[DFT (r2SCAN)] MgWMn2B4 (space group Pmmm): density = 7.804 g/cm³, mean distance to the nearest neighbour = 1.999 Å, lattice constant a = 2.953 Å, lattice constant b = 2.976 Å, lattice constant c = 8.747 Å, mean distance from the W site to its 12 nearest neighbours = 2.346 Å
[DFT (PBEsol)] W2HfVN4 (space group R3m): density = 13.38 g/cm³, mean distance to the nearest neighbour = 2.099 Å, lattice constant a = 3.099 Å, lattice constant c = 29.25 Å, mean distance from the W site to its 6 nearest neighbours = 2.191 Å
[DFT (r2SCAN)] La2Ni4CoSi3 (space group P-4m2): density = 6.788 g/cm³, mean distance to the nearest neighbour = 2.513 Å, lattice constant a = 4.081 Å, lattice constant c = 9.633 Å, mean distance from the Co site to its 4 nearest neighbours = 2.371 Å
[DFT (PBEsol)] Fe2Mn (space group Immm) (remark: not the ground state; doubtful): density = 8.924 g/cm³, mean distance to the nearest neighbour = 2.431 Å, lattice constant a = 2.431 Å, lattice constant b = 3.465 Å, lattice constant c = 7.362 Å, mean distance from the Mn site to its 12 nearest neighbours = 2.444 Å
[hybrid DFT (HSE06)] Ca4Zn2N2AsP (space group Pm): density = 3.643 g/cm³, mean distance to the nearest neighbour = 2.206 Å, lattice constant a = 6.691 Å, lattice constant b = 3.809 Å, lattice constant c = 7.960 Å, β of the conventional cell = 107.3 °
[DFT (r2SCAN)] K2SnF6 (space group Fm-3m): density = 3.485 g/cm³, mean distance to the nearest neighbour = 2.197 Å, lattice constant a = 8.399 Å, mean distance from the F site to its first shell of neighbours = 1.975 Å
[DFT (r2SCAN)] Fe2V2O7 (space group C2/c): density = 3.739 g/cm³, mean distance to the nearest neighbour = 1.759 Å, lattice constant a = 7.348 Å, lattice constant b = 8.147 Å, lattice constant c = 10.25 Å, β of the conventional cell = 109.5 °
[r2SCAN+rVV10] Ti3SiC4 (space group P-6m2): density = 4.016 g/cm³, mean distance to the nearest neighbour = 1.986 Å, lattice constant a = 3.438 Å, lattice constant c = 8.876 Å, mean distance from the Ti site to its 3 nearest neighbours = 1.987 Å
[hybrid DFT (HSE06)] Bi2SbAsS6Se2 (space group P1): density = 4.287 g/cm³, mean distance to the nearest neighbour = 2.335 Å, lattice constant a = 6.209 Å, lattice constant b = 7.050 Å, lattice constant c = 8.559 Å, mean distance from the Bi site to its 4 nearest neighbours = 2.762 Å
[DFT (PBEsol)] TaAlCo3Ni (space group R3m): density = 10.29 g/cm³, mean distance to the nearest neighbour = 2.447 Å, lattice constant a = 4.674 Å, lattice constant c = 11.34 Å, mean distance from the Ni site to its 6 nearest neighbours = 2.323 Å
[DFT (r2SCAN)] RuGeO4 (space group Cmmm): density = 6.560 g/cm³, mean distance to the nearest neighbour = 1.912 Å, lattice constant a = 6.291 Å, lattice constant b = 6.363 Å, lattice constant c = 3.006 Å, mean distance from the Ge site to its 6 nearest neighbours = 1.911 Å
[DFT (PBEsol)] full-Heusler ZrCo2Ga (space group Fm-3m), -1% biaxial strain in the (001) plane: density = 8.750 g/cm³, mean distance to the nearest neighbour = 2.581 Å, shortest distance from Co to its first shell of neighbours = 2.581 Å, longest distance from Co to its first shell of neighbours = 2.581 Å, strain normal to the (001) plane = 1.140 %
[DFT (PBEsol)] Sc3InN4 (space group Pm-3m), -1% equibiaxial strain in (001): density = 5.557 g/cm³, mean distance to the nearest neighbour = 2.239 Å, shortest distance from N to its first shell of neighbours = 2.239 Å, longest distance from N to its first shell of neighbours = 2.277 Å, strain normal to the (001) plane = 0.672 %
[DFT (r2SCAN)] Ba2TaPbO6 (space group P4/mmm): density = 8.150 g/cm³, mean distance to the nearest neighbour = 2.233 Å, lattice constant a = 4.221 Å, lattice constant c = 8.676 Å, mean distance from the Pb site to its 6 nearest neighbours = 2.210 Å
[DFT (r2SCAN)] LaTlInSbSe4 (space group P2/m): density = 6.112 g/cm³, mean distance to the nearest neighbour = 3.021 Å, lattice constant a = 7.465 Å, lattice constant b = 4.282 Å, lattice constant c = 8.002 Å, β of the conventional cell = 107.9 °
[hybrid DFT (HSE06)] Sr4PBiS (space group I4mm): density = 4.183 g/cm³, mean distance to the nearest neighbour = 2.930 Å, lattice constant a = 5.427 Å, lattice constant c = 16.79 Å, mean distance from the S site to its 5 nearest neighbours = 2.778 Å
[DFT (r2SCAN)] FePdSb (space group P4/nmm): density = 9.207 g/cm³, mean distance to the nearest neighbour = 2.750 Å, lattice constant a = 3.912 Å, lattice constant c = 6.695 Å, mean distance from the Sb site to its 5 nearest neighbours = 2.767 Å
[DFT (r2SCAN)] Fe4SnC2Se (space group P-6m2): density = 7.670 g/cm³, mean distance to the nearest neighbour = 2.156 Å, lattice constant a = 3.097 Å, lattice constant c = 11.60 Å, mean distance from the Fe site to its 3 nearest neighbours = 2.010 Å
[DFT (r2SCAN)] HfAlS2 (space group R-3m): density = 5.370 g/cm³, mean distance to the nearest neighbour = 2.499 Å, lattice constant a = 3.452 Å, lattice constant c = 24.23 Å, mean distance from the Al site to its 2 nearest neighbours = 2.491 Å
[DFT (r2SCAN)] AuCu2Li (space group I-4m2): density = 10.46 g/cm³, mean distance to the nearest neighbour = 2.647 Å, lattice constant a = 3.751 Å, lattice constant c = 7.472 Å, mean distance from the Li site to its 12 nearest neighbours = 2.649 Å
[DFT (r2SCAN)] Mo2TiSi2C5 (space group P3m1): density = 4.957 g/cm³, mean distance to the nearest neighbour = 1.944 Å, lattice constant a = 3.150 Å, lattice constant c = 13.88 Å, mean distance from the Mo site to its 4 nearest neighbours = 2.044 Å
[DFT (PBEsol)] AlCu5 (space group P2/m): density = 8.068 g/cm³, mean distance to the nearest neighbour = 2.513 Å, lattice constant a = 4.290 Å, lattice constant b = 2.674 Å, lattice constant c = 6.199 Å, β of the conventional cell = 93.80 °
[DFT (r2SCAN)] BaCoC2O6 (space group R-3m): density = 4.317 g/cm³, mean distance to the nearest neighbour = 1.527 Å, lattice constant a = 5.029 Å, lattice constant c = 16.66 Å, mean distance from the Co site to its 6 nearest neighbours = 2.066 Å
[DFT (PBEsol)] MgB6 (space group Pm-3m): density = 2.153 g/cm³, mean distance to the nearest neighbour = 1.840 Å, lattice constant a = 4.097 Å, mean distance from the Mg site to its 24 nearest neighbours = 3.012 Å
[DFT (r2SCAN)] ZrV3Co4Ge4 (space group Pm): density = 8.030 g/cm³, mean distance to the nearest neighbour = 2.397 Å, lattice constant a = 6.162 Å, lattice constant b = 3.705 Å, lattice constant c = 6.977 Å, β of the conventional cell = 90.71 °
[hybrid DFT (HSE06)] CuAlC4N4 (space group P-43m): density = 1.597 g/cm³, mean distance to the nearest neighbour = 1.317 Å, lattice constant a = 5.871 Å, mean distance from the Al site to its 4 nearest neighbours = 1.960 Å
[DFT (r2SCAN)] Ag3LaAs2 (space group P-3m1): density = 8.065 g/cm³, mean distance to the nearest neighbour = 2.785 Å, lattice constant a = 4.477 Å, lattice constant c = 7.263 Å, mean distance from the Ag site to its first shell of neighbours = 2.915 Å
[hybrid DFT (HSE06)] In2Al3NP4 (space group R3m): density = 3.679 g/cm³, mean distance to the nearest neighbour = 2.266 Å, lattice constant a = 3.846 Å, lattice constant c = 47.40 Å, mean distance from the In site to its 4 nearest neighbours = 2.475 Å
[DFT (r2SCAN)] Li2MnSnS4 (space group Pc): density = 2.972 g/cm³, mean distance to the nearest neighbour = 2.411 Å, lattice constant a = 6.439 Å, lattice constant b = 6.848 Å, lattice constant c = 10.26 Å, β of the conventional cell = 128.7 ° [lab value: density = 2.981 g/cm³ (β, monoclinic, calculated from X-ray cell)]
[DFT (r2SCAN)] Mn4Sb2AsP (space group P-3m1): density = 6.602 g/cm³, mean distance to the nearest neighbour = 2.584 Å, lattice constant a = 3.971 Å, lattice constant c = 10.48 Å, mean distance from the Mn site to its first shell of neighbours = 2.607 Å
[DFT (PBEsol)] HfZr4Ag (space group P4/mmm): density = 8.525 g/cm³, mean distance to the nearest neighbour = 3.060 Å, lattice constant a = 3.137 Å, lattice constant c = 12.89 Å, mean distance from the Ag site to its 12 nearest neighbours = 3.043 Å
[DFT (PBEsol)] Sn3GeTe4 (space group Pmmm): density = 6.592 g/cm³, mean distance to the nearest neighbour = 3.055 Å